Computed values

Formula, Symmetry, Functional, Formation energy [eV/atom]
beta-RbSiH3, -, r2SCAN, -0.19
Sc6O5, C2/m, r2SCAN, -2.85
Sc4Ag3In, #166, r2SCAN, -0.34
HfTiMoPd, #99, r2SCAN, -0.43